Computed values

| Compound | Symmetry | Method | Remark | ΔEf [eV atom⁻¹] |
|---|---|---|---|---|
| orthorhombic CaRuZn | Imma | r²SCAN+SOC | - | -0.19 |
| orthorhombic ordered Al0.5Ga0.5Pd | Cmcm | AM05 | - | -0.75 |
| GaB2P2Sb | P3m1 | PET-MAD-S 1.6 (machine-learned potential) | - | -0.05 |
| triclinic AlAsS3Se | P1 | LDA | - | -0.45 |
| ScTiAl6 | P4/mmm | SCAN | doubtful: it includes the strain energy of another functional's geometry | -0.44 |
| rhombohedral ordered Mg0.8Zn0.2Se0.4Te0.6 | R3m | PET-OMat-S (machine-learned potential) | - | -0.88 |
| orthorhombic WMoIrRu | Pmmm | TM | - | -0.13 |
| tetragonal HfMo5Ge2 | P-4m2 | MACE-MPA-0 (machine-learned potential) | - | -0.22 |
| monoclinic Ca2MgY3Te3Se3 | Cm | LDA | doubtful: it includes the strain energy of another functional's geometry | -1.58 |
| triclinic ordered Ga0.2Sc0.2Al0.6N | P1 | PET-MAD-S 1.6 (machine-learned potential) | - | -1.45 |
| LaY2Tl3S3TeSe2 | Cm | r2SCAN | - | -1.63 |
| Sc3YAlN5 | I4mm | PET-MAD-S 1.6 (machine-learned potential) | - | -1.90 |
| tetragonal LaScCu2 | P4/mmm | PBEsol | - | -0.17 |
| cubic InB3N4 | P-43m | LDA | doubtful: it includes the strain energy of another functional's geometry | -0.55 |
| monoclinic BeZn2SeTeS | Cm | PBEsol | - | -0.61 |
| monoclinic K2TeBr4I2 | C2/m | SCAN | doubtful: it includes the strain energy of another functional's geometry | -1.20 |